Calculations on the reaction Si-C + H2 → Si-H + H-C of one molecule with one Si-C bond in hydrogenated a-SiCN containing 21 atom % H (Si46N32C26H28 supercell) (at one 1.9 Å bond picked as typical, with the attacked Si bonded to 3 N and 1 C, and the leaving C to 1 H and 3 Si at angles of 87°, 123° and 136° to the bond, before the molecule comes) with r2SCAN+rVV10 (remark: the glass is a bond-switching model) yield a Bader charge on Si at the site of attack of 3.01 e and a partial charge (Bader) on the leaving C of -2.06 e.
With r2SCAN+rVV10, we obtain for the reaction Si-O + HBr → Si-Br + H-O of one molecule with one Si-O bond in SiOCN glass (H atomic fraction 11%, model stoichiometry Si40O40N18C10H14) (at one 1.63 Å bond picked for a low transition state, with the attacked Si bonded to 4 O, and the leaving O to 2 Si at an angle of 156° to the bond, before the molecule comes) (remark: the glass is a bond-switching model) a Bader charge on Si at the site of attack of 3.26 e and a partial charge (Bader) on the leaving O of -1.63 e.